compound  symmetry  system  theory  result
rhombohedral Fe₃NiSi₄  R3, No. 146  dilute As impurity  r²SCAN  enthalpy of dissolution per As atom 0.90 eV; E_sol(As) at the solubility limit 1.05 eV; change in supercell volume due to one As atom 3.3 Å^3; heat of solution at saturation minus that from the element 0.15 eV
K3Y15Sn4Se14  P-1  -  r²SCAN  cell volume per atom 27.2 Å3/atom
monoclinic TaSe₃ (tantalum triselenide)  P2₁/m, No. 11  (101) surface plane  r2SCAN+rVV10  work function φ 4.94 eV
tetragonal BaSr₂BiI₂Br  P4/mmm, No. 123  -  r²SCAN  calculated minimum direct band gap 1.14 eV; bandgap calculated with spin–orbit coupling (SOC) 0.80 eV
rhombohedral TiNb₃O₆  R-3, No. 148  -  r²SCAN  mass per unit volume 5.37 g/cm^3; E_hull (compound itself excluded from the hull) -53 meV/atom; E_coh 6.89 eV/atom
tetragonal LaOBr (lanthanum oxide bromide)  P4/nmm, No. 129  -  a calculation of Ce³⁺'s light (r2SCAN+U ΔSCF and a learned potential's force constants)  spectral width of each of the two Ce³⁺ luminescence bands at T = 300 K 284 meV
trigonal PdRhTe₂(10-10) surface  P-3m1, No. 164  -  RPBE  RPBE E_ad(OH) 1.01 eV
CsK3Sn2Cl8  P1  -  r2SCAN+rVV10  compression modulus 16 GPa
GaMo3Te3  P63/m  -  r²SCAN  formation energy from the elements -0.22 eV/atom
triclinic KMnS₂(010) surface  P-1, No. 2  slab: large  the study of adsorption in HSE06+D4 (starting from r2SCAN's structures)  energy change on hydrogen adsorption using the HSE06 hybrid functional with Grimme's D4 dispersion 0.07 eV
tetragonal CaMnF₄  P4/mmm, No. 123  -  r2SCAN+U  cell volume per atom 12.5 Å3/atom
orthorhombic Ru₅Al₆  Immm, No. 71  -  r²SCAN  compression modulus 183 GPa
monoclinic Cu₂CdZrO₄  P2/c, No. 13  -  HSE06  calculated band-gap energy 2.79 eV
AcAsS  P4mm  -  r²SCAN  formation energy from the elements -1.87 eV/atom
Ti2MoCo6Ni3  R3m  (0001) surface  RPBE  E_ads(O) from RPBE -0.77 eV
Hf4AgB6Bi  P3m1  -  PBEsol  compression modulus 159 GPa